| Formula | Symmetry | Case | Functional | Remark | Calculated E_gap [eV] | experiment |
|---|---|---|---|---|---|---|
| YScO3 | Pnma | - | HSE06 | - | 6.34 | YScO3 (amorphous): band gap = 6.0 eV (film) |
| ordered Sn0.25Si0.75 | Imm2 | under uniaxial strain of -0.8% in the [001] direction | HSE06 | - | 0.67 | - |
| RbCo2P2 | I4/mmm | - | PBEsol+SOC | - | 0.00 | - |
| Mg4Cu3AgAl4 | P2/m | - | r2SCAN+rVV10 | - | 0.00 | - |
| CdGa2S4 | I-4 | using the ZnGa2S4 cell parameters | HSE06 | - | 3.49 | unstrained CdGa2S4 (defect chalcopyrite, I-4): band gap = 3.44 eV (298 K) |
| Ta3Zr5 | P4/mmm | - | HSE06 | doubtful: it relaxed to a cell whose proportions differ from the given one's by over 8% | 0.00 | - |
| Ba2CuNiO4 | C2/m | -1% biaxial strain in the (001) plane | GW (G0W0 from r2SCAN) | - | 2.10 | - |
| TeSeO6 | R-3 | 1:1 superlattice | r2SCAN+rVV10 | - | 1.55 | - |
| B4PAsSb2 | I-42m | (001)-plane biaxial strain: +3% | HSE06 | - | 1.04 | - |
| Rb4I3BrF4 | Amm2 | under uniaxial strain of +1.5% in the [001] direction | CAM-B3LYP | - | 5.51 | - |
| CdAl2O4 | Pnma | - | MGGAC | - | 3.81 | - |
| Si3CSn2 | Imm2 | -0.75% biaxial strain in the (100) plane | HSE03 | - | 0.00 | - |
| MgBeCd4Se2Te4 | C2 | -1% uniaxial strain along [010] | GLLB-SC | - | 1.82 | - |
| β-Ga2O3 | C2/m | under uniaxial strain of +2% in the [010] direction | HSE06 | - | 4.11 | unstrained Ga2O3 (β, C2/m): band gap = 4.6 eV |
| ordered Hf0.5Ti1.5NbN3 | P312 | - | HSE06 | - | 0.00 | - |
| ZrTiPd | P4/nmm | (001)-plane biaxial strain: -1.6% | PBEsol+DMFT | - | 0.00 | - |